DFT results

At the Boltzmann equation in r²SCAN+U, with Cu's mass set to 16 level, delafossite CuGaO2 in R-3m (temperature: 300, mass of: Cu, mass: 16.0) shows a directionally averaged κ_L at room temperature from the r2SCAN+U phonon BTE with one element's mass altered of 30.70 W/m-K, a phonon thermal conductivity κ_ph in the best heat-conducting direction at room temperature with the mass of one atomic species altered (Boltzmann transport, r2SCAN with a Hubbard U correction) of 38.98 W/m-K, a r2SCAN+U BTE phonon thermal conductivity κ_ph in the direction of poorest heat conduction at room temperature, with one element's atomic mass changed of 26.56 W/m-K, a ratio of highest to lowest directional lattice thermal conductivity at room temperature from the Boltzmann transport equation with r2SCAN+U and a modified atomic mass for one element of 1.47, an average isotopically pure lattice thermal conductivity at room temperature (BTE, r2SCAN+U, atomic mass of one element modified) of 31.31 W/m-K and a mean fractional linewidth ⟨Γ/ω⟩ at room temperature from the phonon BTE (r2SCAN+U, one element assigned a different mass) of 1.55 %.
At the Boltzmann equation in r²SCAN+U, with Rb's mass set to 39.1 level, Rb₂MgMnF₆ in Fm-3m, no. 225 (temperature: 300, mass of: Rb, mass: 39.1) (remark: without scattering by spins) shows a directionally averaged κ_L at room temperature from the r2SCAN+U phonon BTE with one element's mass altered of 4.62 W/m-K, a phonon thermal conductivity κ_ph in the best heat-conducting direction at room temperature with the mass of one atomic species altered (Boltzmann transport, r2SCAN with a Hubbard U correction) of 4.62 W/m-K, a r2SCAN+U BTE phonon thermal conductivity κ_ph in the direction of poorest heat conduction at room temperature, with one element's atomic mass changed of 4.62 W/m-K, a ratio of highest to lowest directional lattice thermal conductivity at room temperature from the Boltzmann transport equation with r2SCAN+U and a modified atomic mass for one element of 1.00, an average isotopically pure lattice thermal conductivity at room temperature (BTE, r2SCAN+U, atomic mass of one element modified) of 4.64 W/m-K and an a-axis phonon thermal conductivity κ_ph at room temperature (Boltzmann transport, r2SCAN with Hubbard U, one element's mass artificially changed) of 4.62 W/m-K.
According to Boltzmann equation in r²SCAN+U, with Au's mass set to 63.5, CuAuO2 in P21/c (temperature: 300, mass of: Au, mass: 63.5) has a directionally averaged κ_L at room temperature from the r2SCAN+U phonon BTE with one element's mass altered of 12.07 W/m-K, a phonon thermal conductivity κ_ph in the best heat-conducting direction at room temperature with the mass of one atomic species altered (Boltzmann transport, r2SCAN with a Hubbard U correction) of 15.55 W/m-K, a r2SCAN+U BTE phonon thermal conductivity κ_ph in the direction of poorest heat conduction at room temperature, with one element's atomic mass changed of 9.74 W/m-K, a ratio of highest to lowest directional lattice thermal conductivity at room temperature from the Boltzmann transport equation with r2SCAN+U and a modified atomic mass for one element of 1.60, an average isotopically pure lattice thermal conductivity at room temperature (BTE, r2SCAN+U, atomic mass of one element modified) of 12.24 W/m-K and a mean fractional linewidth ⟨Γ/ω⟩ at room temperature from the phonon BTE (r2SCAN+U, one element assigned a different mass) of 1.04 %.
At the Boltzmann equation in r²SCAN+U, with Zr's mass set to 178.5 level, ZrV₃O₈ in Pc, no. 7 (temperature: 300, mass of: Zr, mass: 178.5) (remark: without scattering by spins) shows a directionally averaged κ_L at room temperature from the r2SCAN+U phonon BTE with one element's mass altered of 4.24 W/m-K, a phonon thermal conductivity κ_ph in the best heat-conducting direction at room temperature with the mass of one atomic species altered (Boltzmann transport, r2SCAN with a Hubbard U correction) of 4.74 W/m-K, a r2SCAN+U BTE phonon thermal conductivity κ_ph in the direction of poorest heat conduction at room temperature, with one element's atomic mass changed of 3.53 W/m-K, a ratio of highest to lowest directional lattice thermal conductivity at room temperature from the Boltzmann transport equation with r2SCAN+U and a modified atomic mass for one element of 1.34, an average isotopically pure lattice thermal conductivity at room temperature (BTE, r2SCAN+U, atomic mass of one element modified) of 4.26 W/m-K and an a-axis phonon thermal conductivity κ_ph at room temperature (Boltzmann transport, r2SCAN with Hubbard U, one element's mass artificially changed) of 4.49 W/m-K.
At the Boltzmann equation in r²SCAN+U, with Cr's mass set to 27 level, Cr₂TiV₂O₁₀ in P2₁/c, no. 14 (temperature: 300, mass of: Cr, mass: 27.0) (remark: without scattering by spins) shows a directionally averaged κ_L at room temperature from the r2SCAN+U phonon BTE with one element's mass altered of 12.36 W/m-K, a phonon thermal conductivity κ_ph in the best heat-conducting direction at room temperature with the mass of one atomic species altered (Boltzmann transport, r2SCAN with a Hubbard U correction) of 14.30 W/m-K, a r2SCAN+U BTE phonon thermal conductivity κ_ph in the direction of poorest heat conduction at room temperature, with one element's atomic mass changed of 8.52 W/m-K, a ratio of highest to lowest directional lattice thermal conductivity at room temperature from the Boltzmann transport equation with r2SCAN+U and a modified atomic mass for one element of 1.68, an average isotopically pure lattice thermal conductivity at room temperature (BTE, r2SCAN+U, atomic mass of one element modified) of 12.40 W/m-K and an a-axis phonon thermal conductivity κ_ph at room temperature (Boltzmann transport, r2SCAN with Hubbard U, one element's mass artificially changed) of 14.26 W/m-K.
At the Boltzmann equation in r²SCAN+U, with Al's mass set to 58.9 level, AlCr(BO3)2 in R-3 (temperature: 300, mass of: Al, mass: 58.9) (remark: without scattering by spins) shows a directionally averaged κ_L at room temperature from the r2SCAN+U phonon BTE with one element's mass altered of 32.60 W/m-K, a phonon thermal conductivity κ_ph in the best heat-conducting direction at room temperature with the mass of one atomic species altered (Boltzmann transport, r2SCAN with a Hubbard U correction) of 34.13 W/m-K, a r2SCAN+U BTE phonon thermal conductivity κ_ph in the direction of poorest heat conduction at room temperature, with one element's atomic mass changed of 29.53 W/m-K, a ratio of highest to lowest directional lattice thermal conductivity at room temperature from the Boltzmann transport equation with r2SCAN+U and a modified atomic mass for one element of 1.16, an average isotopically pure lattice thermal conductivity at room temperature (BTE, r2SCAN+U, atomic mass of one element modified) of 33.02 W/m-K and an a-axis phonon thermal conductivity κ_ph at room temperature (Boltzmann transport, r2SCAN with Hubbard U, one element's mass artificially changed) of 34.13 W/m-K.